DFT results

1. amorphous InGaZnO4 with a low mass density of 4.75 g cm⁻³, O atom (neighbours Zn at 1.89 Å (which has 4 O), In at 2.06 Å (5 O), In at 2.10 Å (5 O)), sample 5, generated by quenching, no defect introduced, smeared by 1 eV, energy axis anchored to the peak position measured for ZnO: LAK with a full core hole on r²SCAN geometries (remark: not checked against measurements; a learned potential made the glass) σ_peak (O K-edge absorption, 1st of 4 peaks) 0.90 Mb, O K-edge absorption cross section at the 2nd of 4 peaks 0.74 Mb, maximum cross-section of the 3rd of 4 peaks in the O K-edge absorption spectrum 0.68 Mb, oxygen K-edge X-ray absorption cross section at peak 4 of 4 0.39 Mb
2. adsorbate-free Ag(111) surface, ordered monolayer of the phosphonic acid C18H39O3P (R-PO(OH)2 → RPO3* + H2, R = octadecyl), 4.63 molecules/nm², 1 per cell: rev-vdW-DF2 (remark: this kind of calculation missed its lab check) height of the monolayer's topmost atom above that of the uncoated surface, excluding hydrogen atoms 20.9 Å
3. reaction Ir(EtCp)(chd)* → Ir(cyclo[C(CHCH3)CHCHCHCH])(chd)* + H* on Ir(211) precovered with 7.7 CO per nm², 1.82 nm² cell, chd: 1,3-cyclohexadiene: rev-vdW-DF2 (remark: the barrier may be far too high, as the path may not begin at the reactant's lowest pose) TS C···H distance (bond cleavage) 1.71 Å, ν_imag of the transition state (magnitude, slab frozen) 623 cm⁻¹, Q_ads^TS (Bader, net) 0.41 e, ΔE_ZPE‡ for the forward reaction -0.10 eV
4. amorphous phase of In-Ga-Zn-O with 3:1:2 cation stoichiometry, Zn atom (bonded to 4 O; 3.56 Å from the defect) at an O vacancy (charge 0; the missing O was bonded to 1 In and 2 Zn; nearest metals Zn at 1.7 Å, Zn at 1.8 Å, In at 1.8 Å, In at 3.2 Å and Ga at 3.5 Å): HSE06 on r²SCAN geometries (remark: such values missed their lab check; a learned potential made the glass) ⁶⁷Zn quadrupolar coupling constant C_Q -32.7 MHz
5. Al3Ru2 in I4/mmm, Ta substitutional on Al, most stable of the symmetry-inequivalent sites: r2SCAN Ta Bader charge 1.38 e, Ta site moment, m(Ta) 0 Bohr magnetons, trace of the relaxation volume tensor 5.0 Å^3, shortest tantalum-ruthenium distance 2.67 Å, shortest tantalum-aluminum distance 2.84 Å
6. COOH(ads) on PhEt/Mo(321) (PhEt coverage 1.2 nm⁻²), 1.67 nm² cell, PhEt: ethylbenzene: optB88-vdW//rev-vdW-DF2 (remark: the same calculation in rev-vdW-DF2 missed its lab check on clean surfaces) formation energy taking H2O(g), CH4(g) and H2(g) as reference states 0.24 eV
7. gas-phase dissociation RhCp(vtms)(CO)⁺ → RhCp(vtms) + CO⁺, vtms: vinyltrimethylsilane: ωB97M-V//ωB97X-D3(BJ) (remark: not checked against measurements) ΔE of dissociation at 0 K 9.01 eV
8. non-crystalline HfO2 carrying 6.7 OH per nm² of surface, surface Hf atom (bonded to 6 O, and to I of the adsorbate; 3.1 Å below the adsorbate-free surface's top heavy atom) beside intact adsorbed TiI4, areal coverage of 0.84 per square nanometer: r²SCAN on r²SCAN+rVV10 geometries (remark: one small patch, and a learned potential made the glass) ground-state q_Bader(Hf) 2.63 e, net Bader charge of the core-ionized hafnium atom, core-hole charge included 2.75 e
9. interstitially incorporated Mn in amorphous Al2O3, for q = 0, averaged over cells with only the lowest-energy site of each counted: PBEsol on r²SCAN geometries (remark: not checked against measurements; a learned potential made the glass; an electronic state is unsure) E_sol (ref. bulk Mn) 3.15 eV, solution energy with a gas-phase Mn atom as reference -1.41 eV
10. alpha-quartz GeO2 in P3121, complex of an Y substitutional on Ge and a F substitutional on O, charge +1, spin 1/2, about C1 symmetry, nucleus: Ge with 4 O at 1.71 to 1.77 Å, 4.03 Å from the atom with the most spin: HSE06 (remark: the isotropic part lacks core polarization) isotropic ⁷³Ge hyperfine constant 0.85 MHz, ⁷³Ge anisotropic hf coupling A_aniso (A∥ = A_iso + 2A_aniso) -0.06 MHz
11. wurtzite ZnS with Mg on 41.7% of the cation sites, stress-free, one quasi-random Zn28Mg20S48 cell, lowest unconstrained path found for polarization reversal in 48 formula units: PBEsol (remark: not checked against measurements) polarization switching barrier 64.5 meV per formula unit
12. Cu in Fm-3m, Pb solute atom at the (111) surface, surface: unreconstructed (557), step type: A, terrace width: 12.4 Å, step length per Pb: 7.6 Å, substitution site: step-foot Cu (top layer): PBEsol height relative to the unrelaxed step edge -0.97 Å, lateral distance from the unrelaxed step edge (positive towards the lower terrace) 1.84 Å, shortest lead-copper distance 2.51 Å
13. *CH3CCH → *CH2CCH + *H on NiAl(100) (Al-terminated): optB88-vdW//rev-vdW-DF2 (remark: not checked against measurements) reaction energy at infinite separation of the adsorbed species -0.27 eV
14. zb-Al0.75Sc0.25N:Mg,Si with Mg on 4.17% and Si on 4.17% of cation sites, fully relaxed, single Al32Sc12Si2Mg2N48 SQS: r2SCAN (remark: not checked against measurements) relative energy (wurtzite phase = 0) 111.0 meV per formula unit
15. adsorbate-free hexagonal-phase La2O3(0001), ordered monolayer of the alcohol C8H18O (R-OH → RO* + H*, R = octyl, H* on a surface anion), 2.99 molecules/nm², 2 per cell: optB88-vdW on rev-vdW-DF2 geometries (remark: this kind of calculation missed its lab check; such changes were mostly too negative; includes a rearrangement of the surface) ΔWF upon coating (vacuum-level offset, band bending not included) -1.12 eV
16. amorphous In-Ga-O with In:Ga = 1:5, In atom (bonded to 4 O at 2.01 to 2.07 Å), defect-free, melt-quenched sample 7: HSE06 on r²SCAN geometries (remark: such values missed their lab check, which had only other elements; a learned potential made the glass; the sign means little, as η is near 1) ¹¹⁵In NQCC (C_Q) -319 MHz
17. rearrangement of adsorbed Ta(CH3O)4(NH2) to adsorbed Ta(CH3OH)(CH3O)3(NH) on the N-terminated (10-11) surface of ε-TaN: rev-vdW-DF2 (remark: this method puts whole depositions too far uphill; a bond is so stretched that an adsorbate may be little more than its pieces) reaction energy at infinite separation of the adsorbed species 0.58 eV
18. wurtzite GaN in P63mc, B substitutional on N, charge state +4, B relaxed off-center, resembling an interstitial–vacancy pair: r²SCAN + T-matrix (remark: not checked against measurements; the defect's scattering is probably a little low; a charged defect's resonance can depend on the cell's size; rough, as a distortion around the defect is nearly unstable) frequency of the lowest phonon-scattering resonance, sharp or broad, determined from scattering phase shifts 2.1 THz
19. amorphous In-Zn-O with In:Zn = 2:1, H atom (neighbours Zn at 1.66 Å (which has 4 O), Zn at 1.91 Å (4 O), In at 2.35 Å (4 O); nearest O at 2.60 and 2.82 Å) at an O vacancy holding one H (charge 0; as H on metal; the missing O was bonded to 2 In and 1 Zn; nearest metals In at 2.1 Å, In at 2.2 Å, Zn at 2.8 Å, In at 3.5 Å and Zn at 3.7 Å): HSE06 on r²SCAN geometries (remark: not checked against measurements; a learned potential made the glass; it may ionize in a larger cell; this form is never the stable one in HSE06) isotropic hyperfine coupling a_iso(¹H) 27.4 MHz, smallest-magnitude principal value of the ¹H hyperfine tensor 25.0 MHz, ¹H A-tensor principal value (middle by absolute value) 25.7 MHz, principal hyperfine parameter A_ii of ¹H (largest in magnitude) 31.6 MHz
20. initially clean monoclinic WO3(001) with 2.8 HBr per nm² adsorbed, 1.08 nm² supercell: r²SCAN+rVV10 mean atoms-in-molecules (AIM) charge by Bader partitioning for added H with O coordination number 1 0.62 e, r(H-O), average bond length for added H atoms bonded to 1 O 0.988 Å
21. α-cristobalite SiO2(101) with 4.9 single silanols per nm², reaction O-Ni(acac)* + H2O → O-Ni(OH)* + Hacac (co-reactant's ligand exchange; following O-H* + Ni(acac)2 → O-Ni(acac)* + Hacac; the grafted Ni is bonded to one O and one OH of the surface), 1.63 nm² cell: transition-state theory on ωB97M-V//r²SCAN+rVV10 (remark: r2SCAN+rVV10 missed its lab check on barriers; the products lie above the transition state; the saddle may be that of another motion) log10 of the reaction rate per free site in s⁻¹ from the gas at 1 Torr and 100 °C -10.4, log10 of the reaction rate per free site in s⁻¹ from the gas at 1 Torr and 200 °C -7.8, log10 of the reaction rate per free site in s⁻¹ from the gas at 1 Torr and 300 °C -6.1, log10 of the reaction rate per free site in s⁻¹ from the gas at 1 Torr and 400 °C -4.8, lg(k/s⁻¹), adsorbed state → TS, at 100 °C -10.3, lg(k/s⁻¹), adsorbed state → TS, at 200 °C -5.4
22. gas-phase dissociative electron attachment e⁻ + V(NHMe)4 → V(NHMe)3⁻ + NHMe: r²SCAN-D4//ωB97X-D3(BJ) (remark: not checked against measurements) thermochemical threshold E_th(0 K) 2.99 eV
23. amorphous In-Ga-O with In:Ga = 1:1, O atom (of a hydroxyl; neighbours Ga at 1.90 Å (which has 5 O), In at 2.08 Å (5 O); H at 0.966 Å; 0.97 Å from the defect) at interstitial H (charge +1; as a hydroxyl; nearest metals In at 2.5 Å, Ga at 2.5 Å, Ga at 2.7 Å, Ga at 3.1 Å and Ga at 3.1 Å), convolved with a 1 eV broadening function, energies calibrated on the observed peak of ZnO: LAK with a full core hole on r²SCAN geometries (remark: such values missed their lab check; a learned potential made the glass; includes a lasting rearrangement of the glass) O K-edge XANES onset energy at σ = 0.25 Mb 533.62 eV, center of mass of the O K-edge XAS spectrum between 528 and 548 eV 539.46 eV, O K-edge NEXAFS peak position (1st of 3) 536.2 eV, absorption peak position E_peak at the O K edge (peak 2 of 3) 541.0 eV, E_peak (O K-edge absorption, peak 3 of 3) 547.2 eV
24. amorphous HfO2 between TiN(001) electrodes, Ti atom (bonded to 1 O at 2.01 Å and 5 N at 2.05 to 2.14 Å; bonded to the added O; in the electrode's outer plane) at interstitial O (1.9 Å into the amorphous HfO2 from the electrode's outer plane) in a stack: r²SCAN ΔSCF (remark: atoms' shifts narrowly missed their lab check; one small model of the interface; the stack has a lower, rebuilt form; includes a wider rearrangement of the stack; atoms move off their sites) Ti 2p3/2 core-electron binding energy (CEBE) from the Fermi level, with one-line calibration to experiment 455.19 eV, Ti 2p core-electron binding energy (CEBE) minus its mean inside the electrode without the defect 0.01 eV
25. ordered In0.25Al0.75As in P-43m, Re substitutional on In, chemically ordered alloy: r²SCAN with HSE06 band edges (remark: spin-orbit coupling matters here, and is left out; less sure for a partly filled d or f shell) (2+/1+) level relative to the valence band maximum 0.31 eV, (2+/1+) level's depth below the conduction band minimum 1.84 eV, (1+/0) level relative to the valence band maximum 0.77 eV, donor ionization energy (1+/0) 1.38 eV, acceptor ionization energy (0/1-) 1.90 eV, (0/1-) level's depth below the conduction band minimum 0.25 eV
26. monolayer of SnS-type SnGeSe2 whose upper sublayer holds Ge and Se and whose lower sublayer holds Sn and Se, concerted switching of the whole cell at fixed lattice vectors, s the path length through all atomic coordinates: r²SCAN+rVV10 (remark: not checked against measurements) energy change from the start of the path to s = 1.5 Å 191.3 meV per 4-atom cell, energy change from the start of the path to s = 1.68 Å 58.2 meV per 4-atom cell, energy change from the start of the path to s = 1.87 Å 0.0 meV per 4-atom cell
27. wurtzite AlN, complex of a Zn substitutional on Al and a Ga substitutional on Al, charge +1, spin 1, about Cs symmetry, nucleus: Zn with 4 N at 1.92 to 2.15 Å, part of the defect, 2.15 Å from the atom with the most spin: r²SCAN on HSE06 geometries (remark: the isotropic part lacks core polarization) isotropic hyperfine coupling constant of ⁶⁷Zn -49.5 MHz, axial hyperfine parameter b(⁶⁷Zn) (where A∥ = a + 2b) -1.65 MHz
28. the reaction CCCHCHO* → CCCHCO* + H* on Rh(100): rev-vdW-DF2 (remark: not checked against measurements) reaction energy at infinite separation of the adsorbed species 0.00 eV
29. the reaction Ru(EtCp)(dmpd)(g) + 15 O2(g) → Ru(s) + 14 CO2(g) + 8 H2(g) + 2 H2O(g), dmpd: 2,4-dimethylpentadienyl: RPBE//rev-vdW-DF2 (remark: this method missed its lab check, putting depositions too far uphill) ΔE_el for the reaction -58.70 eV, reaction Gibbs energy at 200 °C with all gaseous species at partial pressures of 1 bar -64.16 eV, reaction Gibbs energy at 300 °C with all gaseous species at partial pressures of 1 bar -65.07 eV, reaction Gibbs energy at 400 °C with all gaseous species at partial pressures of 1 bar -66.02 eV
30. protonolysis reaction AlH(CH3)2(g) + CH3SH(g) → Al(CH3S)(CH3)2(g) + H2(g): transition-state theory with Eckart tunneling on PBE0-D3(BJ)//ωB97X-D3(BJ) (remark: the same calculation in ωB97M-V missed its lab check on rates; overstated, as the saddle lies below the reactants) log10(k_∞/cm³ molecule⁻¹ s⁻¹) at 100 °C -11.5, log10(k_∞/cm³ molecule⁻¹ s⁻¹) at 200 °C -12.1, log10(k_∞/cm³ molecule⁻¹ s⁻¹) at 300 °C -12.5, log10(k_∞/cm³ molecule⁻¹ s⁻¹) at 400 °C -12.7
31. SiClCH3 adsorbed on CoSi2(110) exposing both Co and Si atoms: rev-vdW-DF2 shortest adsorbate-to-substrate Si–Co bond distance 2.22 Å, nearest-neighbor distance from adsorbate Si to surface Si 2.40 Å, internal C-H bond length of the adsorbate 1.10 Å, internal C-Si bond length of the adsorbate 1.88 Å, internal Si-Cl bond length of the adsorbate 2.11 Å
32. α-Al2O3 in R-3c, interstitial Ni, charge +3, spin 1/2, about Ci symmetry, nucleus: Al with 6 O at 1.82 to 2.06 Å, 3.72 Å from the atom with the most spin, mean of 2 alike: DD-PBE0 on HSE06 geometries quadrupole coupling constant C_Q(²⁷Al) 3.29 MHz, Voronoi spin population of the atom 0.002 electrons